DFT results

Q: What does r2SCAN+rVV10//rev-vdW-DF2 give for Al/Ir-terminated IrAl(110) with adsorbed CH$_2$CC (remark: the same calculation in rev-vdW-DF2 missed its lab check)?
A: The ΔE$_{form}$ (ref. CH$_4$(g) and H$_2$(g)) is 4.23 eV.

Task: estimate the r2SCAN+rVV10//rev-vdW-DF2 result for Ta(CH3)3 adsorbed on Si-terminated TaSi2(10-12) (remark: the same calculation in rev-vdW-DF2 missed its lab check; the surface itself rearranges).
Answer: ΔE$_f$ (vs. Ta(s), CH$_4$(g), H$_2$(g)) 1.36 eV

Q: What does RPBE//rev-vdW-DF2 give for the adsorbed Ta(HCl)(NH)Cl$_3$ species on the N-terminated (10$\bar{1}$1) facet of ε-phase TaN (remark: the same calculation in rev-vdW-DF2 missed its lab check; some starts fell apart, so it may be short-lived)?
A: The formation energy relative to Ta(s), HCl(g), NH$_3$(g) and H$_2$(g) is -4.85 eV.

Task: estimate the optB88-vdW//rev-vdW-DF2 result for OH adsorbed on the Rh (211) facet (remark: the same calculation in rev-vdW-DF2 missed its lab check).
Answer: ΔE$_{form}$ (ref. H$_2$O(g) and H$_2$(g)) -0.62 eV

Task: estimate the r2SCAN+rVV10//rev-vdW-DF2 result for Ru(MeCp) adsorbed on Ru(0001) (remark: the same calculation in rev-vdW-DF2 missed its lab check).
Answer: ΔE$_f$ (vs. Ru(s), CH$_4$(g), H$_2$(g)) 5.89 eV

Task: estimate the r2SCAN+rVV10//rev-vdW-DF2 result for SiHOH on a tetragonal MoSi$_2$(110) surface terminated by both Mo and Si atoms (remark: the same calculation in rev-vdW-DF2 missed its lab check).
Answer: formation energy taking H$_2$O(g), SiH$_4$(g) and H$_2$(g) as reference states -1.87 eV

Task: estimate the HISS result for interstitial O in amorphous In-Ga-Zn oxide (In:Ga:Zn = 4:1:1) (at a site where it rests at charge 0 as a peroxide ion, with O bonded to In at 2.16 Å, In at 2.18 Å, and O bonded to Zn at 2.07 Å, In at 2.32 Å, In at 2.40 Å, Fermi level at the conduction band minimum, against ½O2) (remark: a learned potential made the glass; not checked against measurements, and a related check on crystals missed; a single hole may be bound too weakly; one site in one model).
Answer: E$_f$ (q = -1) -0.30 eV

Q: What does HSE06 give for an interstitial N$_2$ molecule in a-InZnO with In:Zn = 2:1 (at a site beside a void where it rests at charge 0 as an N2 molecule, with N bonded to Zn at 2.35 Å, and N bonded to Zn at 2.23 Å, Fermi level at the conduction band minimum, against N2 gas) (remark: a learned potential made the glass; not checked against measurements; without dispersion; one site in one model)?
A: The E$_f$ (q = 0) is 1.58 eV.

Q: What does DD-PBE0 give for O at an interstitial site in low-density amorphous InGaZnO$_4$, ρ = 5.53 g cm⁻³ (at a site where it rests at charge 0 as a peroxide ion, with O bonded to Ga at 1.91 Å, Zn at 2.02 Å, and O bonded to Zn at 1.90 Å, In at 2.20 Å, Fermi level at the conduction band minimum, against ½O2) (remark: a learned potential made the glass; not checked against measurements, and a related check on crystals missed; one site in one model)?
A: The E$_f$ (q = 0) is 1.12 eV and the E$_f$ (q = -2) is -2.20 eV.

Task: estimate the RPBE//rev-vdW-DF2 result for Co(CH$_3$C(O)CHC(CH$_2$)O) on the Co/Si-terminated CoSi(100) surface (remark: the same calculation in rev-vdW-DF2 missed its lab check).
Answer: formation energy relative to Co(s), CH$_4$(g), H$_2$O(g) and H$_2$(g) 6.72 eV

Task: estimate the HISS result for F at an interstitial site in amorphous In-Zn oxide (In:Zn = 1:1 at. ratio) (at a site where it rests at charge -1 as a fluoride ion, with F bonded to Zn at 2.15 Å, In at 2.17 Å, Zn at 2.29 Å, Zn at 2.42 Å, Fermi level at the conduction band minimum, against ½F2) (remark: a learned potential made the glass; not checked against measurements; one site in one model).
Answer: E$_f$ (q = -1) -3.29 eV

Task: estimate the rev-vdW-DF2 result for N/Ti-terminated TiN(100) with adsorbed TiNCl (remark: this method missed its lab check).
Answer: formation energy relative to Ti(s), HCl(g), NH$_3$(g) and H$_2$(g) -1.69 eV

Task: estimate the HSE06 result for interstitial H in amorphous In-Ga-Zn oxide (In:Ga:Zn = 2:2:1) (mean over sites, Fermi level at the conduction band minimum, against ½H2) (remark: a learned potential made the glass; not checked against measurements; some of its traps are shallow in r2SCAN, and may ionise in a larger cell).
Answer: E$_f$ (q = -1) 0.61 eV

Task: estimate the HSE06 (relaxed in HSE06) result for interstitial O in amorphous Ga-Zn oxide (Ga:Zn = 1:1) (at a site where it rests at charge 0 as a peroxide ion, with O bonded to Ga at 1.88 Å, Zn at 1.99 Å, and O bonded to Zn at 1.98 Å, Zn at 1.98 Å, Fermi level at the conduction band minimum, against ½O2) (remark: a learned potential made the glass; not checked against measurements, and a related check on crystals missed; one site in one model).
Answer: E$_f$ (q = 0) 1.00 eV, E$_f$ (q = -1) 0.35 eV and E$_f$ (q = -2) -1.01 eV

Q: What does PBEsol give for the self-adatom on the (111) surface of face-centered cubic iridium (unreconstructed surface) (remark: not checked against measurements)?
A: The formation energy referenced to the bulk is 2.05 eV.

Task: estimate the r2SCAN+rVV10//rev-vdW-DF2 result for Ni(PF$_3$) adspecies on the Si termination of NiSi$_2$(111) (remark: the same calculation in rev-vdW-DF2 missed its lab check).
Answer: formation energy relative to Ni(s), HF(g), PH$_3$(g) and H$_2$(g) -3.32 eV

Q: What does r2SCAN give for interstitial-type O defect near the boundary of non-crystalline HfO$_2$ on non-crystalline InGaZn$_4$O$_7$ (7.1 Å into the amorphous InGaZn4O7 from interface 1, bonded to 1 In + 1 O + 1 Zn at charge 0, bonded to 1 Ga + 1 In + 1 Zn at charge -2, Fermi level at the VBM of amorphous InGaZn4O7, against O2 molecules) (remark: one site in one model; not checked against measurements)?
A: The E$_f$ (q = 0) is 0.74 eV.

Q: What does HISS give for F on O's site in amorphous In-Ga-Zn oxide (In:Ga:Zn = 2:1:3) (at an O site originally bonded to Ga at 1.78 Å, Zn at 1.88 Å, Zn at 1.97 Å, Fermi level at the conduction band minimum, against ½F2 and ½O2) (remark: a learned potential made the glass; not checked against measurements; one site in one model)?
A: The E$_f$ (q = +1) is -0.65 eV and the E$_f$ (q = -1) is 0.15 eV.

Q: What does optB88-vdW//rev-vdW-DF2 give for Al/Rh-terminated RhAl(110) with adsorbed BN (remark: the same calculation in rev-vdW-DF2 missed its lab check)?
A: The formation energy taking BH$_3$(g), NH$_3$(g) and H$_2$(g) as reference states is -0.58 eV.

Task: estimate the RPBE//rev-vdW-DF2 result for CH3C(CH2)N adsorbed on Ni(111) (remark: the same calculation in rev-vdW-DF2 missed its lab check).
Answer: formation energy taking CH$_4$(g), NH$_3$(g) and H$_2$(g) as reference states 3.99 eV

Task: estimate the r2SCAN+rVV10//rev-vdW-DF2 result for SiOH on Ru/Si-terminated RuSi(110) (CsCl prototype) (remark: the same calculation in rev-vdW-DF2 missed its lab check).
Answer: formation energy taking H$_2$O(g), SiH$_4$(g) and H$_2$(g) as reference states -1.60 eV

Q: What does rev-vdW-DF2 give for SiHOCH(CH$_2$N(CH$_3$)$_2$)(CH$_3$) on the NiSi(111) surface terminated by both Ni and Si (remark: this method missed its lab check; the surface itself rearranges)?
A: The formation energy with gas-phase CH$_4$, NH$_3$, H$_2$O, SiH$_4$ and H$_2$ molecules as reference is 2.35 eV.

Q: What does HSE06 (relaxed in HSE06) give for O at an interstitial site in amorphous In-Ga oxide (In:Ga = 2:1 at. ratio) (at a site where it rests at charge 0 as a peroxide ion, with O bonded to In at 2.26 Å, In at 2.35 Å, and O bonded to Ga at 1.93 Å, In at 2.21 Å, In at 2.40 Å, Fermi level at the conduction band minimum, against ½O2) (remark: a learned potential made the glass; not checked against measurements, and a related check on crystals missed; one site in one model)?
A: The E$_f$ (q = 0) is 1.23 eV and the E$_f$ (q = -1) is 0.15 eV.

Q: What does HISS give for V_O in amorphous In-Ga-Zn-O (In:Ga:Zn = 3:1:2 at. ratio) (averaged over sites, Fermi level at E$_C$, chemical potential from ½O$_2$) (remark: a learned potential made the glass; not checked against measurements)?
A: The E$_f$ (q = +2) is 3.61 eV.

Q: What does optB88-vdW//rev-vdW-DF2 give for SiHBr$_2$ adspecies on the Si termination of Mo$_3$Si(110) (remark: the same calculation in rev-vdW-DF2 missed its lab check)?
A: The formation energy taking HBr(g), SiH$_4$(g) and H$_2$(g) as reference states is -3.05 eV.

Q: What does RPBE//rev-vdW-DF2 give for CHCHCC adsorbed on the Mo (110) facet (remark: the same calculation in rev-vdW-DF2 missed its lab check)?
A: The ΔE$_{form}$ (ref. CH$_4$(g) and H$_2$(g)) is 4.43 eV.

Task: estimate the rev-vdW-DF2 result for Mo(NH)F3 adsorbed on Mo/N-terminated β-Mo2N(001) (remark: this method missed its lab check).
Answer: formation energy relative to Mo(s), HF(g), NH$_3$(g) and H$_2$(g) -4.70 eV

Task: estimate the r2SCAN result for an O vacancy near the interface of SiO2 on the polar faces of 4H-SiC (5.0 Å into the amorphous SiO2 from interface 1, the Si face, (0001), of 4H-SiC against SiO2, at a site bonded to 2 Si, Fermi level at the VBM of 4H-SiC, against O2 molecules) (remark: one site in one model; not checked against measurements).
Answer: E$_f$ (q = +2) 7.03 eV, E$_f$ (q = +1) 7.05 eV and E$_f$ (q = 0) 6.11 eV

Q: What does RPBE//rev-vdW-DF2 give for CHCHO adsorbed on the Co (0001) facet (remark: the same calculation in rev-vdW-DF2 missed its lab check)?
A: The formation energy taking CH$_4$(g), H$_2$O(g) and H$_2$(g) as reference states is 3.50 eV.

Q: What does DD-PBE0 give for amorphous indium gallium zinc oxide (In:Ga:Zn = 5:1:3 in atomic ratio) with interstitial fluorine (site of a twofold-coordinated fluoride anion at charge -1, F–In and F–Zn distances of 2.12 and 2.12 Å respectively, Fermi energy at the conduction band edge, with respect to ½F$_2$) (remark: a learned potential made the glass; not checked against measurements; one site in one model)?
A: The E$_f$ (q = -1) is -3.77 eV.

Task: estimate the HSE06 result for N_O in amorphous Ga-Zn oxide (Ga:Zn = 1:2) (O site with Ga–O = 1.89 Å and Zn–O = 1.96, 2.01, 2.02 Å before defect formation, E$_F$ = E$_{CBM}$, chemical potentials from ½N$_2$ and ½O$_2$) (remark: a learned potential made the glass; not checked against measurements, and a related check on crystals missed; a single hole may be bound too weakly; one site in one model).
Answer: E$_f$ (q = 0) 4.74 eV

Q: What does HSE06 give for an extra hydrogen atom in an interstitial position near the (001) Si/SiO$_2$ boundary (atomistic model 2) (0.1 Å into the Si from interface 2, bonded to 2 Si at charge +1, bonded to 1 Si at charge -1, Fermi level at the VBM of Si, against H2 molecules) (remark: one site in one model; not checked against measurements)?
A: The E$_f$ (q = +1) is 0.28 eV, the E$_f$ (q = 0) is 0.92 eV and the E$_f$ (q = -1) is 2.10 eV.